cubic intermetallic YAg₂Al (Fm3̄m, No. 225), zinc atom occupying a silver lattice site, 1 in 32 / r2SCAN+D3(BJ)+SOC (remark: doubtful: the k-mesh, or the interpolation on it, may be too coarse) / density of states N(E) averaged over approximately E_F ± 0.4 eV: 0.411 states/eV per atom
tetragonal ordered Hf₀.₅Zr₂.₅Ru₂ (P4/mmm, No. 123), platinum atom occupying a ruthenium lattice site (site 1 of 2), 25% Pt / DFT (r2SCAN) / density of states N(E) averaged over approximately E_F ± 0.4 eV: 0.659 states/eV per atom
rhombohedral intermetallic CaLa₃Pt₈ (R3m, No. 160), neutral missing platinum atom (site 2 of 4), 48-atom cell / TM / density of states N(E) averaged over approximately E_F ± 0.4 eV: 0.540 states/eV per atom
tetragonal intermetallic YAuBi₂ (P4/mmm, No. 123), neutral missing bismuth atom, 32-atom cell / vdW-DF2 / density of states N(E) averaged over approximately E_F ± 0.4 eV: 0.470 states/eV per atom
rhombohedral intermetallic MgAg₄Al₂ (R3̄m, No. 166) / hybrid DFT (HSE06) / density of states N(E) averaged over approximately E_F ± 0.4 eV: 0.227 states/eV per atom
NbPt3 (P21/m), Ag substituting for Nb (site 2 of 2), 1 in 8 / GAM / density of states N(E) averaged over approximately E_F ± 0.4 eV: 0.657 states/eV per atom
Ti4Mo2Si5 (C2/c), Ge substituting for Si (next to 4 Mo, 3 Si and 3 Ti), 1 in 20 / DFT (r2SCAN) / density of states N(E) averaged over approximately E_F ± 0.4 eV: 0.455 states/eV per atom
hexagonal nickel zinc silicide Ni₃ZnSi₂ (P6/mmm, No. 191), palladium atom occupying a nickel lattice site, 1 in 18 / DFT (PBEsol) / density of states N(E) averaged over approximately E_F ± 0.4 eV: 0.417 states/eV per atom